Computed values

We ran PBEsol on r2SCAN geometries on an O vacancy (1.2 Å outside the electrode's outer plane; nearest its centre are Mo at 1.8 Å, Mo at 2.0 Å and Al at 2.2 Å) in a stack of Mo(110)/a-Al2O3/Mo(110) MIM structure with 6.2 added oxygen atoms per nm² (remark: atoms' shifts narrowly missed their lab check; one small model of the interface; the stack has a lower, rebuilt form) and found that its defect-induced O 1s core-level binding energy shift (initial-state approximation, single atom at 2.8 Å from the defect centre, lower-valued of 2 groups there) is -0.01 eV, its defect-induced O 1s BE shift without final-state effects (one atom 2.8 Å from the defect center, higher signed value of the 2 site types there) is 0.11 eV, its initial-state O 1s binding energy shift due to the defect, for a single atom 2.9 Å from the defect centre is -0.21 eV, its initial-state O 1s binding energy shift due to the defect, for a single atom 3.0 Å from the defect centre is -0.05 eV, its initial-state Al 2p binding energy shift due to the defect, for a single atom 3.2 Å from the defect centre is 0.06 eV and its initial-state Al 2p binding energy shift due to the defect, for a single atom 3.4 Å from the defect centre is -0.05 eV. When an O vacancy with added 2 H (charge -2; 1.1 Å into the amorphous HfO2 from the interface; nearest its centre are H at 0.9 Å, H at 1.1 Å and Hf at 1.6 Å) in a stack of a-HfO2-coated a-SiO2 is calculated with PBEsol on HSE06 geometries (remark: atoms' shifts narrowly missed their lab check; one small model of the interface), the initial-state O 1s binding energy shift due to the defect, for a single atom 3.3 Å from the defect centre is -0.29 eV, the initial-state O 1s binding energy shift due to the defect, for a single atom 3.6 Å from the defect centre is -1.01 eV, the initial-state Hf 4f binding energy shift due to the defect, for a single atom 3.6 Å from the defect centre is -0.43 eV, the initial-state Hf 4f binding energy shift due to the defect, for a single atom 3.7 Å from the defect centre is -0.41 eV, the initial-state Si 2p binding energy shift due to the defect, for a single atom 3.8 Å from the defect centre is -0.75 eV and the initial-state O 1s binding energy shift due to the defect, for a single atom 4.5 Å from the defect centre is -0.27 eV. When interstitial H (charge +1; 0.5 Å into the amorphous Al2O3 from the interface; nearest its centre are H at 0.0 Å, O at 1.0 Å and O at 2.3 Å) in a stack of amorphous Al2O3 on β-Ga2O3(-201) is calculated with PBEsol on HSE06 geometries (remark: atoms' shifts narrowly missed their lab check; one small model of the interface; the glass has partly ordered), the initial-state O 1s binding energy shift due to the defect, for a single atom 1.0 Å from the defect centre is 2.52 eV, the initial-state O 1s binding energy shift due to the defect, for a single atom 2.3 Å from the defect centre is 0.35 eV, the initial-state O 1s core-level shift (CLS) in binding energy due to the defect for a single atom at 2.4 Å from its centre (3rd highest in value of 3 inequivalent sites there) is 0.27 eV, the initial-state O 1s BE shift due to the defect for the atom with the 2nd highest of 3 distinct values 2.4 Å from its center is 0.43 eV, the defect-induced ΔE_B(O 1s) (initial state, one atom 2.4 Å from the defect center, highest of 3 distinct values there) is 0.52 eV and the initial-state Al 2p core-level shift (CLS) in binding energy due to the defect for a single atom at 2.4 Å from its centre (3rd highest in value of 3 inequivalent sites there) is 0.62 eV. When a Si dangling bond (backed by two O and one Si) with added O (charge -1; 1.8 Å into the amorphous SiO2 from the interface; nearest its centre are O at 0.8 Å, Si at 0.8 Å and O at 2.0 Å) in a stack of SiO2 on (110) silicon is calculated with PBEsol on HSE06 geometries (remark: atoms' shifts narrowly missed their lab check; one small model of the interface), the defect-induced O 1s BE shift without final-state effects (one atom 3.2 Å from the defect center, higher signed value of the 2 site types there) is -0.68 eV, the initial-state O 1s core-level shift (CLS) in binding energy due to the defect for a single atom at 3.4 Å from its centre (3rd highest in value of 3 inequivalent sites there) is -0.79 eV, the initial-state O 1s BE shift due to the defect for the atom with the 2nd highest of 3 distinct values 3.4 Å from its center is -0.22 eV, the defect-induced ΔE_B(O 1s) (initial state, one atom 3.4 Å from the defect center, highest of 3 distinct values there) is -0.14 eV, the defect-induced Si 2p core-level binding energy shift (initial-state approximation, mean of 2 atoms at 3.5 Å from the defect centre) is -0.10 eV and the initial-state Si 2p binding energy shift due to the defect, for a single atom 3.6 Å from the defect centre is -0.07 eV.